First-principles data

DFT-r2SCAN gives tetragonal Dy2 Mg1 Si2 (P4/mbm) a shear modulus G of 66 GPa and a Young's modulus of 156 GPa.

a model fitted to full electron-phonon transport (PBEsol, on bands fitted to HSE06's) predicts that InAl3N4 (Cm) has a maximum n-type power factor (direction-averaged, from a model fitted to full matrix elements) of 14 μW/(cm K²).